Crystal & Case & Theory & Remark & Result \\
\hline
Si(001)–SiO₂ interface model 2 & regular Si-Si bond with added 2 H (charge 0; 1.3 Å into the Si from the interface; nearest its centre are Si at 0.7 Å, Si at 1.7 Å and O at 1.9 Å) in a stack & PBEsol on HSE06 geometries & atoms' shifts narrowly missed their lab check; one small model of the interface; atoms move off their sites; the named bond stays whole, and another breaks & change in initial-state O 1s binding energy caused by the defect at one atom 4.2 Å from its centre 0.01 eV; initial-state ΔBE(Si 2p) due to the defect (avg. of 2 atoms, 4.4 Å from defect center) 0.01 eV; change in initial-state Si 2p binding energy caused by the defect at one atom 4.5 Å from its centre -0.16 eV; change in initial-state O 1s binding energy caused by the defect at one atom 5.0 Å from its centre 0.03 eV; change in initial-state Si 2p binding energy caused by the defect at one atom 5.0 Å from its centre -0.14 eV; change in initial-state Si 2p binding energy caused by the defect at one atom 5.1 Å from its centre 0.03 eV \\
SiO2 on the polar faces of 4H-SiC & Si dangling bond (backed by three O) (charge -1; 4.7 Å into the amorphous SiO2 from the interface at the Si face (0001) of 4H-SiC; nearest its centre are Si at 0.0 Å, O at 1.7 Å and O at 1.7 Å) in a stack & PBEsol on HSE06 geometries & atoms' shifts narrowly missed their lab check; one small model of the interface & change in initial-state O 1s binding energy caused by the defect at one atom 3.1 Å from its centre -0.78 eV; change in initial-state O 1s binding energy caused by the defect at one atom 3.5 Å from its centre -0.88 eV; initial-state contribution to the defect-induced O 1s binding-energy shift ΔE_B of an individual atom 3.6 Å from the defect center (algebraically 3rd highest of 3 distinct shifts at that distance) -0.87 eV; initial-state ΔBE(O 1s) due to the defect (single atom, 2nd highest ΔBE of 3 site types 3.6 Å from defect center) -0.74 eV; defect-induced chemical shift of the oxygen 1s binding energy (initial state, one atom, highest value among 3 environments at 3.6 Å from the defect centre) -0.66 eV; change in initial-state O 1s binding energy caused by the defect at one atom 3.7 Å from its centre -0.82 eV \\